Formula  Symmetry  Method  Largest electro-optic tensor element r_ij [pm/V]  Largest EO figure of merit n³r [pm/V]  max. EO figure of merit n³r/ε_r (ε_r parallel to the field) [pm/V]
AgAlP2S6  Fdd2  r2SCAN meta-GGA  5.36  50.1  4.07
InPS4  I-4  r2SCAN meta-GGA  6.56  75.7  9.25
BaZrSi3O9  P-6c2  r2SCAN meta-GGA  1.46  6.99  0.79
LiInSe2  Pna21  r2SCAN and r2SCAN+rVV10  2.96  37.1  4.40